At the r2SCAN ΔSCF on r2SCAN+rVV10 geometries level, a C atom (bonded to 3 H and C; C-C 1.52 Å) of intact adsorbed SiH3(NiPr2) on bare, unpassivated (10-10) AlN (coverage = 1.08/nm2) (remark: its lab check passed, but had no case like this; at best metastable, as a reacted form is lower) shows an EB(C 1s) (adsorbate-free surface E_vac = 0, calibrated to one experimental line) of 290.10 eV. At the HSE06 ΔSCF on r2SCAN+rVV10 geometries level, a C atom (bonded to 3 C) of intact adsorbed Sc(MeCp)3 on (101) surface of α-cristobalite SiO2 with a single-silanol density of 4.9 nm⁻² (coverage = 0.61/nm2) (remark: its lab check passed, but had no case like this; partly dissociated, with a bond stretched by over 18%) shows an EB(C 1s) (adsorbate-free surface E_vac = 0, calibrated to one experimental line) of 288.67 eV. At the HSE06 ΔSCF on r2SCAN+rVV10 geometries level, a C atom (bonded to 3 H and Si, and to Hf of the surface) of intact adsorbed SiMe4 on clean m-HfO2(001) (coverage = 0.95/nm2) (remark: its lab check passed, but had no case like this; the surface is metastable, as it has a lower form) shows an EB(C 1s) (adsorbate-free surface E_vac = 0, calibrated to one experimental line) of 289.63 eV. According to PBEsol ΔSCF on r2SCAN+rVV10 geometries, a C atom (in C13H17HfO; bonded to 3 H and O) of reacted Hf(MeCp)2Me(OMe) (split into C13H17HfO (on Mo and O) and CH3 (on Mo)) on Mo(110), with half a layer of O in threefold hollows (2×1) (coverage 0.55 per nm²) (remark: its lab check passed, but had no case like this; other products may be lower) has a C 1s BE (vs. EF, one-point calibration to experiment) of 286.02 eV. According to r2SCAN ΔSCF on r2SCAN+rVV10 geometries, a C atom (bonded to 2 H, O and C) of intact adsorbed EtOH on amorphous Si3N4 with 4.3 F and 4.3 NH per nm² (coverage 0.86 per nm²) (remark: its lab check passed, but had no case like this; one small patch, and a learned potential made the glass; the surface is metastable, as it has a lower form) has an EB(C 1s) (adsorbate-free surface E_vac = 0, calibrated to one experimental line) of 292.21 eV. According to HSE06 ΔSCF on r2SCAN+rVV10 geometries, a C atom (bonded to H and 2 C) of intact adsorbed acetylacetone (enol) on pristine (1-102) facet of α-phase Al2O3 (coverage = 0.82/nm2) (remark: at best metastable, as a reacted form is lower) has an EB(C 1s) (adsorbate-free surface E_vac = 0, calibrated to one experimental line) of 290.93 eV. At the r2SCAN ΔSCF on r2SCAN+rVV10 geometries level, a C atom (in C9H17N2O3Zr; bonded to 2 H, N and O) of the adsorbed product of the step O-Zr(C5H5)(NMe2)2* + O3 → O-Zr(C5H5)(NMe2)(NMeCH2-OOOH)* (earlier: ZrCp(NMe2)3 binds at O-H and loses NMe2 as HNMe2) on surface-hydroxylated m-ZrO2(-111) (4.5 OH_br/nm²) (coverage = 0.75/nm2) (remark: its lab check passed, but had no case like this; the product may have lower forms) shows an EB(C 1s) (adsorbate-free surface E_vac = 0, calibrated to one experimental line) of 291.53 eV. According to PBEsol ΔSCF on r2SCAN+rVV10 geometries, a C atom (bonded to 3 H and C; one of 4 alike) of intact adsorbed SiH3(NiPr2) on adsorbate-free Ge(100) with buckled Ge-Ge dimers in a p(2×2) arrangement (coverage = 0.78/nm2) (remark: its lab check passed, but had no case like this) has an EB(C 1s) (adsorbate-free surface E_vac = 0, calibrated to one experimental line) of 290.06 eV. At the r2SCAN ΔSCF on r2SCAN+rVV10 geometries level, a C atom (in C12H31MoN4, which has no bond to the surface; bonded to N and 3 C; one of 2 alike) of reacted Mo(NtBu)2(NMe2)2 (turned into C12H31MoN4 (with H from the slab, with no bond to the surface)) on 1 ML H(fcc)/Ru(0001) (coverage = 0.63/nm2) (remark: its lab check passed, but had no case like this; other products may be lower; the hole is probably overscreened in this small cell; a charge-transfer final state, so the main line may lie higher) shows a C 1s BE (vs. EF, one-point calibration to experiment) of 286.73 eV. At the RPBE ΔSCF on r2SCAN+rVV10 geometries level, a C atom (in CH3; bonded to 3 H, and to Pt of the surface) of the adsorbed product of the step InMe3 → InMe2* + Me* on bare Pt(111) (coverage 0.94 per nm²) (remark: its lab check passed, but had no case like this; the program warned about the relaxation's electronic state; the product may have lower forms) shows a C 1s BE (vs. EF, one-point calibration to experiment) of 283.09 eV.